DFT (r2SCAN) gives a neutral vacant nitrogen site in lutetium zirconium nitride (Lu₈Zr₇N₆) in #166 a M_tot(with vacancy) − M_tot(pristine) of 0.00 μB.

DFT-PBEsol predicts that a neutral vacant indium site in manganese indium nitride (Mn₂InN) in #194 has a M_tot(with vacancy) − M_tot(pristine) of 0.00 μB.

DFT (r2SCAN) gives a neutral vacant oxygen site in lithium zinc tantalum oxide (LiZnTaO₄) in #74 a M_tot(with vacancy) − M_tot(pristine) of 0.00 μB.

DFT (r2SCAN) predicts that a neutral vacant oxygen site in hafnium titanium oxide (HfTi₂O₆) in #162 has a M_tot(with vacancy) − M_tot(pristine) of 2 μB.

DFT (r2SCAN) predicts that a neutral N vacancy in Sc3Ti2N5 in R-3m has a M_tot(with vacancy) − M_tot(pristine) of 0.00 μB.

DFT (r2SCAN) predicts that a neutral O vacancy in Zr3GeO8 in I-42m has a M_tot(with vacancy) − M_tot(pristine) of 0.00 μB.

DFT (r2SCAN) gives a neutral Pb vacancy in CaPb2MgO6 in R3 a M_tot(with vacancy) − M_tot(pristine) of 0.00 μB.

r2SCAN+rVV10 gives a neutral vacant zinc site in zinc beryllium telluride (ZnBe₃Te₄) in #156 a M_tot(with vacancy) − M_tot(pristine) of 0.00 μB.

DFT (r2SCAN) predicts that a neutral vacant oxygen site in KSr₁₅Ir₈Ta₈O₄₈ in #146 has a M_tot(with vacancy) − M_tot(pristine) of 0.00 μB.

DFT (r2SCAN) gives a neutral vacant indium site in Ba₅In₃HfTa₃O₁₈ in #12 a M_tot(with vacancy) − M_tot(pristine) of 1 μB.

DFT (r2SCAN) predicts that a neutral vacant nitrogen site in magnesium zirconium nitride (MgZrN₂) in #166 has a M_tot(with vacancy) − M_tot(pristine) of 0.00 μB.

r2SCAN+rVV10 predicts that a neutral vacant tellurium site in GeSb₄Te₄ in #164 has a M_tot(with vacancy) − M_tot(pristine) of 0.00 μB.